{"compound": "adsorbate-free amorphous HfO2", "system": "reaction [C6H6N]* + MoO2Cl2 → Cl* + [C6H6N]MoO2Cl at a full inhibitor layer of aniline (bound by aniline → C6H6N* + H*; 1.7 per nm²), 1.19 nm² surface unit cell, gas-phase pressure of 10 Pa", "method": "transition-state theory on optB88-vdW//r²SCAN+rVV10", "remark": "not checked against measurements; one patch of a glass that a learned potential made; with estimated vibrations", "Arrhenius activation energy of desorption of the gaseous product (400 °C) [eV]": 0.71, "log10 of the rate constant of desorption of the gaseous product in s⁻¹ (400 °C)": 12.7}
{"compound": "amorphous SiO2 film surface with an areal OH density of 4.1/nm²", "system": "reaction O-H* + Mn(iPr-amd)2 → O-Mn(iPr-amd)* + HiPr-amd (Mn(iPr-amd)2 = bis(N,N'-diisopropylacetamidinato)manganese), 1.45 nm² surface unit cell, gas-phase pressure of 10 Pa", "method": "transition-state theory on rev-vdW-DF2//r²SCAN+rVV10", "remark": "not checked against measurements; an upper limit; one patch of a glass that a learned potential made; the slab has a lower form", "Arrhenius activation energy of desorption of the gaseous product (250 °C) [eV]": 1.57, "log10 of the rate constant of desorption of the gaseous product in s⁻¹ (250 °C)": 4.7}
{"compound": "clean Cu(111)", "system": "reaction [C5HF6O2]* + Ru(tmm)(CO)3 → [C5HF6O2]Ru(tmm)(CO)2* + CO (Ru(tmm)(CO)3 = tricarbonyl(trimethylenemethane)ruthenium) at a full inhibitor layer of hexafluoroacetylacetone (enol) (bound by Hhfac → C5HO2F6* + ½ H2; 2.7 per nm²), 1.48 nm² surface unit cell, gas-phase pressure of 10 Pa", "method": "transition-state theory on r²SCAN+rVV10", "remark": "not checked against measurements; the separated products may be too high; with estimated vibrations", "Arrhenius activation energy of desorption of the gaseous product (250 °C) [eV]": 0.19, "log10 of the prefactor of desorption of the gaseous product in s⁻¹ (250 °C)": 14.5, "log10 of the rate constant of desorption of the gaseous product in s⁻¹ (250 °C)": 12.6}
{"compound": "amorphous Si3N4 with 4.3 NH2 and 4.3 NH per nm², carrying the product of N-H* + Ru(dmpd)2 → N-Ru(dmpd)* + Hdmpd", "system": "reaction Ru(dmpd)* + H2 → RuH* + Hdmpd, 1.16 nm² surface unit cell, gas-phase pressure of 10 Pa", "method": "transition-state theory on HSE06-D3(BJ)//r²SCAN+rVV10", "remark": "not checked against measurements; its edge-sharing tetrahedra may be unusually reactive; one patch of a glass that a learned potential made; the precursor's own reaction is doubtful; the slab has a lower form", "Arrhenius activation energy of desorption of the gaseous product (250 °C) [eV]": 1.84, "log10 of the rate constant of desorption of the gaseous product in s⁻¹ (250 °C)": 2.3}